Computed values

Ti2W2CN in #44 was studied in optB88-vdW, where its volume equals 12.5 Å^3/atom.

TaPt2Ag in #123 (on the lattice of HfPt2Ag) was studied in HSE, where its N(E) within ~0.2 eV of E_F equals 0.536 states/eV per atom and its mean Fermi velocity ⟨v_F⟩ equals 4.837 10⁵ m/s.